Simulation summary

ZrPd2Mg [P63/mmc] was studied in PET-OMAD-S (machine-learned potential), where its E_form equals -0.7 eV atom⁻¹. Ga₄CdP₄Se [No. 160] was studied in r2SCAN, where its cell length a equals 3.906 Å, its unit cell dimension c equals 49.15 Å, its crystallographic density Dx equals 4.559 g cm⁻³ and its ⟨dNN⟩ equals 2.391 Å. AuGeAs [P3m1] was studied in HSE06, where its electronic density of states near the Fermi level (within about 0.2 eV) equals 0.359 states/eV per atom and its mean Fermi speed equals 11.26 10⁵ m/s. GaAlN2 [I-42d] (-1.5% biaxial strain in the (001) plane) was studied in GLLB-SC, where its calculated Eg (direct) equals 4.757 eV. Within SevenNet-l3i5 (machine-learned potential), A15 IrTi₃ [No. 223] (+2.4% biaxial strain in the (001) plane) is found to have a softest optical mode frequency at q = 0 (negative if unstable) of 81.70 cm-1. HgHCl [No. 1] was studied in HSE06+D3(BJ) (remark: without LO-TO splitting), where its highest optical phonon frequency at Γ equals 4341 cm-1. Within SevenNet-0 (machine-learned potential), Pd₂Au₃ [No. 71] is found to have a bulk modulus B of 144 GPa. Within r2SCAN, Al₂InNP₂ [No. 119] (+1.5% shear strain between [100] and [001]) is found to have a ΔE vs. the undeformed cell of 0.735 meV per atom and a shearing stress of 0.885 GPa. calcium magnesium nitride [No. 164] (-2.25% uniaxial strain along [0001]) was studied in r2SCAN, where its ΔE vs. the undeformed cell equals 3.753 meV per atom and its σ (uniaxial, tension positive) equals -3.953 GPa. NbMoPtAl5 [Pmm2] was studied in HSE06 (remark: doubtful: it includes the strain energy of another functional's geometry), where its E_form equals -0.6 eV atom⁻¹. Within RS-DDH+SOC, Na₂RbH₃ [No. 71] is found to have a calculated Eg (direct) of 5.569 eV. hexagonal diamond tin [No. 194] (-1.5% biaxial strain in the (0001) plane) was studied in WC, where its electronic density of states near the Fermi level (within about 0.2 eV) equals 0.044 states/eV per atom, its ΔE vs. the undeformed cell equals 4.923 meV per atom and its direction-averaged in-plane stress σip (positive for tension) equals -1.501 GPa. PtRb₂O₂ [No. 71] was studied in r2SCAN, where its hole effective mass (harmonic mean over directions) equals 1.557 m_0. Within r2SCAN, ordered Ta₅Si₀.₅Ge₀.₅ [No. 12] is found to have an electronic density of states near the Fermi level (within about 0.4 eV) of 0.729 states/eV per atom, a VRH shear modulus G of 65.11 GPa, an E_VRH of 176.5 GPa, a largest normal-mode wavenumber at the simulation cell's Brillouin-zone center of 305.2 cm-1, a Poisson's ratio (Hill) of 0.355 and a polycrystalline longitudinal sound velocity of 4.364 km s⁻¹. Within r2SCAN+rVV10, ordered Zr₀.₅Hf₀.₅Se₂ [No. 10] is found to have a cell length a of 6.195 Å, a length of lattice vector b of 3.769 Å, a unit cell dimension c of 6.530 Å, a crystallographic density Dx of 6.377 g cm⁻³, a ⟨dNN⟩ of 2.673 Å and an average distance from Hf to its 6 nearest neighbors of 2.670 Å. Within r2SCAN, Ge₃Si₄C₇ [No. 160] is found to have an E_form of -0.1 eV atom⁻¹. Within HSE06, NiGaLa₂O₆ [No. 148] is found to have an E_form of -2.5 eV atom⁻¹. PbHgCu₂Se₂Te₂ [No. 42] was studied in r2SCAN, where its electronic density of states near the Fermi level (within about 0.2 eV) equals 0.274 states/eV per atom. Within r2SCAN, ZnMgC₂N₄ [No. 166] (1 + 1 superlattice) is found to have a direction-averaged lattice contribution to the thermal conductivity at 300 K of 7.131 W/(m K), a lattice contribution to the thermal conductivity normal to the c axis at 300 K of 7.280 W/(m K), a lattice thermal conductivity parallel to c (300 K) of 6.835 W/(m K) and a κl,avg (300 K, no isotope scattering) of 7.196 W/(m K). magnesium metastannate [No. 62] was studied in LDA (remark: doubtful: it includes the strain energy of another functional's geometry), where its E_form equals -2.4 eV atom⁻¹. Ru₂V [No. 71] (-0.8% biaxial strain in the (100) plane) was studied in OFR2, where its cell volume per atom equals 13 Å^3/atom. Within r2SCAN, B2 PdAl [Pm-3m] is found to have an electron-phonon coupling parameter of 0.431 and an electron MFP at 300 K of 14.52 nm. Measurements on unstrained BeO (P63mc) find a band gap of 10.6 eV. Within CAM-B3LYP, beryllium oxide [No. 136] (+2% biaxial strain in the (110) plane, other dimensions held) is found to have a calculated band gap of 12.1 eV. In3AlAs3Sb [Pmm2] was studied in HSE06, where its cell volume per atom equals 29 Å^3/atom. barium aluminum tantalate [No. 225] (on the lattice of Sr2AlTaO6) was studied in PBEsol, where its calculated band gap equals 3.7 eV. In2Bi2Se5 [P-3m1] (-4.5% biaxial strain in the (0001) plane) was studied in LDA, where its ΔE vs. the undeformed cell equals 26.65 meV per atom and its direction-averaged in-plane stress σip (positive for tension) equals -3.195 GPa. Within r2SCAN+rVV10, Mg₂SCl₂ [No. 164] is found to have a cell volume per atom of 20 Å^3/atom. Zn₂HgS₂Te [No. 156] was studied in Stillinger-Weber (force field), where its softest optical mode frequency at q = 0 (negative if unstable) equals 55.25 cm-1. Bi3ScS3Te3 [Pm] was studied in PET-OMat-S+D3(BJ) (machine-learned potential) (remark: without LO-TO splitting), where its highest optical phonon frequency at Γ equals 265 cm-1. Within HSE06, ordered Al₀.₂₅In₀.₇₅N [No. 215] (remark: without LO-TO splitting) is found to have a highest optical phonon frequency at Γ of 653 cm-1. Within PBEsol, PtSnCa₂O₆ [No. 12] is found to have a bulk modulus B of 152 GPa. Within PBEsol, Ag2PbCl4 [C2/m] is found to have a transverse elastic wave velocity in the polycrystal of 1.122 km s⁻¹ and a θD from the mean sound velocity of 126.2 K.